With RPBE//r2SCAN+rVV10, we obtain for the reaction Zr* + 4 F* + NMe3(g) → ZrF4(NMe3)(g) at the added Zr atom (originally bonded to 6 F) on β-ZrF4(100) with one ZrF4 adunit (1.54 nm² cell) (remark: not checked against measurements) an overall reaction energy per atom removed of -0.78 eV.
With rev-vdW-DF2//r2SCAN+rVV10, we obtain for the etch reaction CuCl(s) + Hacac(g) → Cu(acac)(g) + HCl(g) of CuCl(s) in F-43m (remark: only r2SCAN+rVV10 has a lab check's verdict) an overall reaction energy per atom removed of 2.37 eV.
With ωB97M-V//r2SCAN+rVV10, we obtain for the etch reaction InF3(s) + 2 CF3COOH(g) → InF(CF3COO)2(g) + 2 HF(g) of bulk InF3 in R-3c (remark: only r2SCAN+rVV10 has a lab check's verdict) an overall reaction energy per atom removed of 2.59 eV.
With HSE06-D3(BJ)//r2SCAN+rVV10, we obtain for the reaction Y* + 3 F* + HCl(g) → YF2Cl(g) + HF(g) at the added Y atom (originally bonded to 6 F) on YF3(010) with one added YF3 unit (1.66 nm² cell) (remark: r2SCAN+rVV10 missed its lab check on which materials etch) an overall reaction energy per atom removed of 3.27 eV.
With rev-vdW-DF2//r2SCAN+rVV10, we obtain for the reaction Hf* + 4 F* + Hacac(g) → Hf vacancy + HfF3(acac)(g) + HF(g) at a top Hf atom (originally bonded to 6 F) on amorphous HfOF2 model (1.39 nm² cell) (remark: r2SCAN+rVV10 missed its lab check on which materials etch; one site of one small amorphous model) an overall reaction energy per atom removed of 2.08 eV.
With RPBE//r2SCAN+rVV10, we obtain for the etch reaction BaF2(s) + HCOOH(g) → BaF(HCOO)(g) + HF(g) of BaF2(s) in Fm-3m (remark: only r2SCAN+rVV10 has a lab check's verdict) an overall reaction energy per atom removed of 2.65 eV.
With r2SCAN+rVV10, we obtain for the reaction Al* + 3 F* + CH3CN(g) → AlF3(CH3CN)(g) at the added Al atom (originally bonded to 5 F) on defective α-AlF3(01-12) surface with one AlF3 added as an ad-unit (1.92 nm² cell) (remark: not checked against measurements) an overall reaction energy per atom removed of 2.02 eV.
With rev-vdW-DF2//r2SCAN+rVV10, we obtain for the reaction Y* + 3 F* + HNMe2(g) → Y vacancy + YF2(NMe2)(g) + HF(g) at a top Y atom (originally bonded to 3 O and 3 F) on fluorinated (111) surface of cubic bixbyite Y2O3, 3.1 F atoms/nm² (1.94 nm² cell) (remark: r2SCAN+rVV10 missed its lab check on which materials etch) an overall reaction energy per atom removed of 9.20 eV.
With rev-vdW-DF2//r2SCAN+rVV10, we obtain for the etch reaction CoCl2(s) + N2H4(g) → CoCl2(N2H4)(g) of CoCl2(s) in R-3m (remark: only r2SCAN+rVV10 has a lab check's verdict) an overall reaction energy per atom removed of 0.68 eV.
Calculations on the reaction La* + 3 Cl* + Hacnac(g) → La vacancy + LaCl2(acnac)(g) + HCl(g) (acnac = 4-iminopent-2-en-2-olate) at a top La atom (originally bonded to 8 Cl) on (10-10) facet of LaCl3 (1.96 nm² cell) with HSE06-D3(BJ)//r2SCAN+rVV10 (remark: r2SCAN+rVV10 missed its lab check on which materials etch) yield an overall reaction energy per atom removed of 4.84 eV.
With RPBE//r2SCAN+rVV10, we obtain for the etch reaction ScF3(s) + N2H4(g) → ScF3(N2H4)(g) of ScF3(s) in Pm-3m (remark: only r2SCAN+rVV10 has a lab check's verdict) an overall reaction energy per atom removed of 1.30 eV.
Calculations on the etch reaction SnF4(s) + 4 HI(g) → SnI4(g) + 4 HF(g) of SnF4(s) in I4/mmm with rev-vdW-DF2//r2SCAN+rVV10 (remark: only r2SCAN+rVV10 has a lab check's verdict) yield an overall reaction energy per atom removed of -1.09 eV.
Calculations on the reaction Ca* + 2 F* + TMEDA(g) → Ca vacancy + CaF2(TMEDA)(g) (TMEDA = tetramethylethylenediamine) at a top Ca atom (originally bonded to 7 F) on (111) facet of CaF2 (1.52 nm² cell) with RPBE//r2SCAN+rVV10 (remark: not checked against measurements) yield an overall reaction energy per atom removed of 3.49 eV.
With HSE06-D3(BJ)//r2SCAN+rVV10, we obtain for the reaction Si* + 4 iPrOH(g) → Si vacancy holding 4 H + Si(OiPr)4(g) at a top Si atom (originally bonded to 4 O) on amorphous SiO2 with 1.4 free OH per nm² (1.45 nm² cell) (remark: r2SCAN+rVV10 missed its lab check on which materials etch; a state may be metastable; another Si also takes a fifth neighbour, which the equation doesn't show; one patch of a glass that a learned potential made; the site is in a strained three-membered ring; the surface is metastable, as it has a lower form) an overall reaction energy per atom removed of -2.59 eV.
With r2SCAN+rVV10, we obtain for the reaction Ga* + 3 F* + H(Me2amd)(g) → Ga vacancy + GaF2(Me2amd)(g) + HF(g) (Me2amd = N,N'-dimethylacetamidinate) at a top Ga atom (originally bonded to 5 F) on amorphous GaF3 model (1.39 nm² cell) (remark: this method missed its lab check on which materials etch; one site of one small amorphous model) an overall reaction energy per atom removed of 2.37 eV.
With r2SCAN+rVV10, we obtain for the etch reaction CrF3(s) + 3 Hhfac(g) → Cr(hfac)3(g) + 3 HF(g) of CrF3(s) in R-3c an overall reaction energy per atom removed of 0.91 eV.
With HSE06-D3(BJ)//r2SCAN+rVV10, we obtain for the reaction La* + 3 F* + 2 H2O(g) → La vacancy + LaF(OH)2(g) + 2 HF(g) at a top La atom (originally bonded to 9 F) on (0001) facet of LaF3 (1.33 nm² cell) (remark: r2SCAN+rVV10 missed its lab check on which materials etch) an overall reaction energy per atom removed of 7.25 eV.
With HSE06-D3(BJ)//r2SCAN+rVV10, we obtain for the reaction Sr* + 2 F* + PEt3(g) → Sr vacancy + SrF2(PEt3)(g) at a top Sr atom (originally bonded to 7 F) on (111) facet of SrF2 (1.29 nm² cell) (remark: not checked against measurements) an overall reaction energy per atom removed of 5.76 eV.
Calculations on the etch reaction W(s) + 5 CO(g) → W(CO)5(g) of W(s) in Im-3m with rev-vdW-DF2//r2SCAN+rVV10 (remark: not checked against measurements) yield an overall reaction energy per atom removed of -2.89 eV.
With HSE06-D3(BJ)//r2SCAN+rVV10, we obtain for the reaction Sn* + 4 F* + 3 Hdmae(g) → Sn vacancy + SnF(dmae)3(g) + 3 HF(g) (dmae = 2-dimethylaminoethoxide) at a top Sn atom (originally bonded to 5 O and 1 F) on rutile SnO2(110) fluorinated to a coverage of 9.3 F atoms/nm² (1.29 nm² cell) (remark: r2SCAN+rVV10 missed its lab check on which materials etch; sensitive to the slab's thickness) an overall reaction energy per atom removed of 5.08 eV.
Calculations on the reaction Ni* + 2 F* + 2 pyridine(g) → Ni vacancy + NiF2(py)2(g) (py = pyridine) at a top Ni atom (originally bonded to 5 F) on NiF2(110) (1.20 nm² cell) with HSE06-D3(BJ)//r2SCAN+rVV10 (remark: not checked against measurements; a structure isn't fully relaxed; another spin state is close in energy) yield an overall reaction energy per atom removed of 2.65 eV.
Calculations on the reaction Mg* + 2 F* + 2 HCl(g) → Mg vacancy + MgCl2(g) + 2 HF(g) at a top Mg atom (originally bonded to 3 O and 3 F) on fluorinated MgO(111), with 13.1 F per nm² (1.22 nm² cell) with ωB97M-V//r2SCAN+rVV10 (remark: r2SCAN+rVV10 missed its lab check on which materials etch) yield an overall reaction energy per atom removed of 6.55 eV.
With RPBE//r2SCAN+rVV10, we obtain for the etch reaction CuCl2(s) + H2O(g) → CuCl(OH)(g) + HCl(g) of bulk CuCl2 in C2/m (remark: only r2SCAN+rVV10 has a lab check's verdict) an overall reaction energy per atom removed of 1.26 eV.
Calculations on the reaction Hf* + 4 F* + 4 SiH4(g) → HfH4(g) + 4 SiH3F(g) at the added Hf atom (originally bonded to 6 F) on HfF4(100) with one added HfF4 unit (1.52 nm² cell) with HSE06-D3(BJ)//r2SCAN+rVV10 (remark: r2SCAN+rVV10 missed its lab check on which materials etch) yield an overall reaction energy per atom removed of 6.50 eV.
Calculations on the reaction Zr* + 4 F* + 2 HI(g) → Zr vacancy + ZrF2I2(g) + 2 HF(g) at a top Zr atom (originally bonded to 6 F; already out on the surface, 6.4 Å from its lattice site) on F-covered monoclinic ZrO2(-111), 18.0 F atoms/nm² (in a rebuilt form of the surface, 1.33 nm² cell) with RPBE//r2SCAN+rVV10 (remark: r2SCAN+rVV10 missed its lab check on which materials etch; the surface has many rebuilt forms, and lower ones may exist; the surface is metastable, as it has a lower form) yield an overall reaction energy per atom removed of 1.62 eV.
Calculations on the etch reaction 1/2 Ga2O3(s) + 3 HCl(g) + DME(g) → GaCl3(DME)(g) + 1.5 H2O(g) (DME = 1,2-dimethoxyethane) of Ga2O3(s) in C2/m with HSE06-D3(BJ)//r2SCAN+rVV10 (remark: only r2SCAN+rVV10 has a lab check's verdict) yield an overall reaction energy per atom removed of -1.13 eV.
With HSE06-D3(BJ)//r2SCAN+rVV10, we obtain for the reaction Hf* + 4 F* + CH3OH(g) → Hf vacancy + HfF3(OCH3)(g) + HF(g) at a top Hf atom (originally bonded to 6 F) on (-111) facet of HfF4 (1.78 nm² cell) (remark: r2SCAN+rVV10 missed its lab check on which materials etch) an overall reaction energy per atom removed of 3.11 eV.
Calculations on the reaction Mg* + 2 F* + N2H4(g) → Mg vacancy + MgF2(N2H4)(g) at a top Mg atom (originally bonded to 5 F) on (110) facet of MgF2 (1.58 nm² cell) with r2SCAN+rVV10 (remark: not checked against measurements) yield an overall reaction energy per atom removed of 4.80 eV.
With r2SCAN+rVV10, we obtain for the etch reaction NiO(s) + 2 HCl(g) + CO(g) → NiCl2(CO)(g) + H2O(g) of NiO(s) in Fm-3m (remark: another spin state is close in energy) an overall reaction energy per atom removed of 0.22 eV.
With HSE06-D3(BJ)//r2SCAN+rVV10, we obtain for the reaction Ti* + 4 F* + 2 HI(g) → Ti vacancy + TiF2I2(g) + 2 HF(g) at a top Ti atom (originally bonded to 4 O and 2 F) on anatase TiO2(101) after fluorination to 10.3 F nm⁻² (1.16 nm² cell) (remark: r2SCAN+rVV10 missed its lab check on which materials etch) an overall reaction energy per atom removed of 4.11 eV.
Calculations on the reaction Sc* + 3 CF3COOH(g) → Sc vacancy holding 3 H + Sc(CF3COO)3(g) at a top Sc atom (originally bonded to 5 O) on bare bixbyite Sc2O3(111) (1.67 nm² cell) with r2SCAN+rVV10 (remark: this method missed its lab check on which materials etch) yield an overall reaction energy per atom removed of -0.61 eV.
Calculations on the etch reaction MnCl2(s) + 2 CH3CN(g) → MnCl2(CH3CN)2(g) of MnCl2(s) in R-3m with rev-vdW-DF2//r2SCAN+rVV10 (remark: only r2SCAN+rVV10 has a lab check's verdict) yield an overall reaction energy per atom removed of 0.45 eV.